Computed values

compound; symmetry; system; method; remark; surface energy per unit area [J m⁻²]; expt.
Sc7Ge2Te2(010) surface; #44; t_film = 6.9 Å; DFT-PBEsol; -; 1.59; -
Co2PdNi(100) surface; #119; t_film = 7.3 Å; EAM (force field); -; 1.85; -
ScFeAl2(110) surface; #123; t_film = 4.1 Å; rMS-RPBEl; doubtful: it includes the strain energy of another functional's geometry; 1.38; -
Fe2CoB2(101) surface; #127; t_film = 5.0 Å; PET-OMat-S (machine-learned potential); -; 2.82; -
MoMnIrSi(110) surface; #216; t_film = 8.4 Å; SevenNet-l3i5 (machine-learned potential); -; 1.67; -
LaZnSi(11-20) surface; #194; t_film = 8.3 Å; r²SCAN+rVV10; -; 1.53; -
La2CuSi2(010) surface; #12; t_film = 8.4 Å; DFT-HSE06; doubtful: it includes the strain energy of another functional's geometry; 1.27; -
ordered Sr0.5Ca0.5O(110) surface; #123; t_film = 12.4 Å; rigid-ion Morse (force field); -; 0.61; -
NiCu2Al(100) surface; #119; t_film = 9.1 Å; DFT-HSE06; doubtful: it includes the strain energy of another functional's geometry; 1.69; -
YbCu2Si2(100) surface; #139; t_film = 7.8 Å; SevenNet-l3i5 (machine-learned potential); -; 1.15; -
ScZrCoSi2; C2/m; (001) surface, 8.2 Å film; vdW-DF3-opt1; doubtful: it includes the strain energy of another functional's geometry; 2.28; -
Mn3B2; P4/mbm; (101) surface, 7.7 Å film; PET-OMat-S (machine-learned potential); -; 3.11; -
Cu8Si(100) surface; #139; t_film = 3.8 Å; PET-OMat-S (machine-learned potential); -; 1.67; -
GaO(010) surface; #71; t_film = 7.9 Å; HISS; doubtful: it includes the strain energy of another functional's geometry; 0.54; -
MgO(11-20) surface; #186; t_film = 6.5 Å; DFT-HSE06; -; 1.41; MgO (Fm-3m): surface energy 1.2 J/m² (298 K)
In2Ga2BAs5; I-4m2; (100) surface, 7.9 Å film; HISS; doubtful: it includes the strain energy of another functional's geometry; 0.59; -